DFT results

r2SCAN+rVV10 with dielectric-dependent hybrid r2SCAN band edges run on F4̄3m ZnS(110)/I4̄2d CuAlSe₂(110) heterojunction (remark: this method missed its lab check) finished: CBM of ZnS relative to CuAlSe₂ = 0.11 eV
r2SCAN+rVV10 run on C2/m As₂Te₃(100)/Pnma BaH₂(001) finished: separation work = 0.28 J/m², shortest interfacial contact distance = 2.95 Å, dipole-induced potential shift at the interface = 0.76 eV
r2SCAN+rVV10 with HSE06 band edges run on Fm3̄m NbC(100)/I4/mmm CsAuCl₃(001) interface (remark: this method failed a lab check: a barrier's change between two metals on one substrate) finished: electron Schottky barrier = -0.01 eV, hole Schottky barrier = 0.85 eV
r2SCAN+rVV10 run on Cu₃Au(111)/orthorhombic perovskite-type LaInO₃(100) interface finished: film–substrate separation = 2.05 Å
r2SCAN+rVV10 with HSE06 band edges run on Pbcn W₂C(010)/C2/c Ta₂O₅(110) interface (remark: this method failed a lab check: a barrier's change between two metals on one substrate) finished: electron Schottky barrier = 0.73 eV, hole Schottky barrier = 3.95 eV
hybrid DFT (HSE06) run on F4̄3m AlAs(110)/I4̄2d ZnSnAs₂(110) heterojunction, coincidence cell 4 (remark: this method missed its lab check) finished: VBM of AlAs relative to ZnSnAs₂ = -0.69 eV, CBM of AlAs relative to ZnSnAs₂ = 0.63 eV
DFT (r2SCAN) run on amorphous SiO₂/predominantly crystalline HfO₂ with an oxide layer of lithium at 3.6×10¹⁴ cations/cm² (remark: a learned potential made the glass; this method failed its lab check) finished: change in threshold voltage = -0.721 V, thickness increase = 0.478 Å, formation energy E_f per cation (crystalline oxide reference) = -0.638 eV
r2SCAN+rVV10 run on Fd3̄m ScNi₂(111)/P6₃/mmc BN(0001) finished: shortest interfacial contact distance = 2.14 Å, dipole-induced potential shift at the interface = 1.25 eV
a dielectric-dependent hybrid + spin-orbit coupling run on La₀.₅Y₀.₅Ga₀.₇₅Lu₀.₂₅O₃/CaHf₀.₂₅Zr₀.₇₅O₃ interface grown on Sr₀.₅Ca₀.₅Hf₀.₅Sn₀.₅O₃(001) finished: VBM of La0.5Y0.5Ga0.75Lu0.25O3 relative to CaHf0.25Zr0.75O3 = 0.496 eV, theoretical band gap E_g of La₀.₅Y₀.₅Ga₀.₇₅Lu₀.₂₅O₃ = 5.853 eV, theoretical band gap E_g of CaHf0.25Zr0.75O3 = 6.229 eV
DFT (r2SCAN) run on Tl impurity in Ag finished: concentration derivative of the stacking fault energy = -1.206 mJ/m² per at.%, stacking-fault formation energy per unit area in the pure metal = 18.212 mJ/m², change in crystal volume due to one solute atom = 7.466 Å^3
DFT (r2SCAN) run on AgPt/Al₂O₃ interface (remark: a learned potential made the glass; this method failed a lab check: effective work function on HfO₂) finished: effective work function of the metal on the dielectric = 4.359 eV
r2SCAN+rVV10 with HSE06 band edges run on R3̄c ScBO₃(101̄4)/P3̄1m Li₂ZrF₆(101̄0) heterojunction finished: VBM of ScBO₃ relative to Li₂ZrF₆ = 3.22 eV, CBM of ScBO₃ relative to Li₂ZrF₆ = 0.55 eV
r2SCAN+rVV10 with HSE06 band edges run on P4₂/mnm NiF₂(100)/R3̄m KLuS₂(101̄1) heterojunction finished: VBM of NiF₂ relative to KLuS₂ = -2.86 eV, CBM of NiF₂ relative to KLuS₂ = -0.16 eV
r2SCAN with HSE06 band edges run on ScB12 on ZnTe(001) (remark: this method failed its lab check) finished: electron Schottky barrier = 0.99 eV, hole Schottky barrier = 0.97 eV
r2SCAN with hybrid band edges run on Sc₀.₉Al₀.₁O₁.₅ on top of 4H-SiC (remark: a learned potential made the glass) finished: valence band offset (barrier for holes from 4H-SiC into Sc₀.₉Al₀.₁O₁.₅) = 2.272 eV
DFT (r2SCAN) run on Ta₃Re/Al₂O₃ interface (remark: a learned potential made the glass; this method failed a lab check: effective work function on HfO₂) finished: effective work function of the metal on the dielectric = 3.927 eV
r2SCAN+rVV10 run on P6₃/mmc Pt₂B(0001)/P3̄c1 Mg₄Nb₂O₉(0001) finished: shortest interfacial contact distance = 2.75 Å, dipole-induced potential shift at the interface = 1.82 eV
a dielectric-dependent hybrid + spin-orbit coupling run on YSc₀.₅Al₀.₅O₃/SrGeO₃ interface grown on SrTiO₃(001) finished: VBM of YSc0.5Al0.5O3 relative to SrGeO3 = -0.114 eV, theoretical band gap E_g of YSc0.5Al0.5O3 = 6.756 eV, theoretical band gap E_g of SrGeO₃ = 2.206 eV
r2SCAN+rVV10 run on P4₂/mnm TaO₂(100)/P6₃/mmc WSe₂(0001) (remark: this method failed a lab check: work of separation) finished: separation work = 0.30 J/m²
r2SCAN+rVV10 run on single-layer BiOCl on a Ti(0001) electrode (remark: the sheet didn't stay whole) finished: work of separation without relaxation = 5.324 J/m², vertical separation d_z at the interface = 1.793 Å, WF of the contact = 4.610 eV, vacuum level shift on adding the 2D layer = 2.509 eV
r2SCAN with HSE06 band edges run on NbGa3 on BP(001) (remark: this method failed its lab check) finished: electron Schottky barrier = 0.96 eV, hole Schottky barrier = 0.99 eV
DFT (r2SCAN) run on Y₀.₆Ge₀.₄O₁.₇ on top of GaN (remark: a learned potential made the glass) finished: gate insulator density ρ_ins = 4.705 g/cm^3, optical permittivity of the dielectric = 3.373
r2SCAN+rVV10 run on Pnma HfSi(110)/P2/c ScNbO₄(110) (remark: this method failed a lab check: work of separation) finished: separation work = 1.97 J/m²
r2SCAN+rVV10 with HSE06 band edges run on Fm3̄m LiF(100)/C2/c Y₂MoO₆(100) heterojunction finished: VBM of LiF relative to Y₂MoO₆ = -3.01 eV, CBM of LiF relative to Y₂MoO₆ = 5.50 eV
r2SCAN+rVV10 run on Pm-3m CsAu(110) on I4/mmm Ba2ZnN2(110) finished: separation work = 0.49 J/m², shortest interfacial contact distance = 3.31 Å, dipole-induced potential shift at the interface = -0.22 eV
r2SCAN+rVV10 run on P4̄m2 AlInP₂(100) [zincblende (110)]/Cmc2₁ HfGeTe₄(010) finished: separation work = 0.38 J/m², shortest interfacial contact distance = 2.94 Å, dipole-induced potential shift at the interface = 0.72 eV
r2SCAN+rVV10 run on P6₃/m Nb₃S₄(101̄0)/F4̄3m BeS(110) (remark: this method failed a lab check: work of separation) finished: separation work = 1.21 J/m²
r2SCAN+rVV10 with HSE06 band edges run on Fd3̄m La₂Zr₂O₇(110)/F4̄3m HfPdSn(110) heterojunction finished: VBM of La₂Zr₂O₇ relative to HfPdSn = -3.58 eV, CBM of La₂Zr₂O₇ relative to HfPdSn = 1.38 eV
r2SCAN+rVV10 with HSE06 band edges run on Pm3̄m CsCl(110)/P6₃/mmc MoS₂(0001) heterojunction finished: VBM of CsCl relative to MoS₂ = -1.08 eV, CBM of CsCl relative to MoS₂ = 4.06 eV
r2SCAN+rVV10 with HSE06 band edges run on Fm3̄m MgO(100)/Imma Zn₂SnO₄(010) [spinel (110)] heterojunction finished: VBM of MgO relative to Zn₂SnO₄ = -0.66 eV, CBM of MgO relative to Zn₂SnO₄ = 3.22 eV
r2SCAN with HSE06 band edges run on LaIr₂/AlGaN₂(0001̄) contact (remark: this method failed its lab check) finished: electron Schottky barrier = 1.72 eV, hole Schottky barrier = 2.46 eV
r2SCAN with HSE06 band edges run on α-FeSi₂/GaN(0001) contact (remark: this method failed its lab check) finished: electron Schottky barrier = 0.75 eV, hole Schottky barrier = 2.40 eV